- SnInCuS4 thiospinel in Imma: r2SCAN+rVV10 mass per unit volume 4.91 g cm⁻³, decomposition energy (negative if stable) -27 meV atom⁻¹, crystal binding energy relative to isolated atoms 3.84 eV per atom [experimental value: SnInCuS4 (cubic, Fd-3m): density = 4.906 g/cm³ (calculated from X-ray cell)]